Computed values

formula  symmetry  case  theory  remark  result
amorphous HfO2 film on amorphous SiO2  -  Hf atom (bonded to 7 O at 1.96 to 2.40 Å; bonded to the added O; 0.1 Å into the amorphous SiO2 from the interface) at interstitial O (charge -2; 1.4 Å into the amorphous SiO2 from the interface) in a stack  HSE06 ΔSCF  atoms' shifts narrowly missed their lab check; one small model of the interface; includes a wider rearrangement of the stack; the frozen core made Hf's shifts 21% too large in test molecules; includes this model's interface dipole  core-level shift (CLS) of Hf 4f from its mean binding energy inside the pristine (defect-free) amorphous HfO2 0.11 eV
amorphous HfO2 capacitor with Ti3AlC(001) electrodes  -  Hf atom (bonded to 7 O at 2.02 to 2.55 Å and 1 Cl at 2.63 Å; bonded to the added Cl; 3.1 Å into the amorphous HfO2 from the electrode's outer plane) at Cl on O's site (1.9 Å into the amorphous HfO2 from the electrode's outer plane) in a stack  r²SCAN ΔSCF  atoms' shifts narrowly missed their lab check; one small model of the interface; the stack's own moments are left out; without the defect, a final state screened by an electron from the metal, up to 1 eV under the poorly screened one; a final state screened by an electron from the metal, up to 1 eV under the poorly screened one; the frozen core made Hf's shifts 21% too large in test molecules  Hf 4f core-level shift (CLS) referenced to the same atom in the defect-free cell 0.21 eV
HfO2/SiO2 (IL)/Si(110)  -  Hf atom (bonded to 6 O at 1.86 to 2.57 Å; 2.5 Å from the defect's centre; 2.2 Å into the amorphous HfO2 from the SiO2/HfO2 interface nearest the channel's lower face) at interstitial H (charge +1; 1.2 Å into the amorphous HfO2 from the SiO2/HfO2 interface nearest the channel's lower face) in a stack  HSE06 ΔSCF  atoms' shifts narrowly missed their lab check; one small model of the interface; a final state kept from drawing electrons into an empty level; the frozen core made Hf's shifts 21% too large in test molecules  core-level shift (CLS) of Hf 4f from its mean binding energy inside the pristine (defect-free) amorphous HfO2 0.17 eV
α-Al2O3  R-3c  Hf–C complex (Hf_Al–C_Al), charge +2, atom: Hf with 6 O at 2.02 to 2.06 Å, part of the defect  r²SCAN ΔSCF  such values missed their lab check, which had only other elements; the frozen core may make Hf's shifts 10 to 20% too large  Hf 4f BE shift referenced to the hafnium-on-aluminum defect with charge +1 -0.44 eV; initial-state term of ΔE_B(Hf 4f) (reference: Hf on the Al site, defect charge +1) -0.48 eV; final-state screening term in ΔE_B(Hf 4f) relative to Hf_Al(q = +1) 0.04 eV